First-principles data

r2SCAN meta-GGA gives LaMgCo2 (space group Pmma, #51) a V/N of 19.9 Å³/atom.